Calculated properties

ScLiO₂ (space group P6̄m2) was studied in GGA-PBE, where its low-frequency dielectric constant equals 14.6.
Within GGA-PBE, ordered Sc₀.₅In₀.₅N (space group R3̄m) (+2% biaxial strain in the (0001) plane) is found to have a low-frequency dielectric constant of 62.6.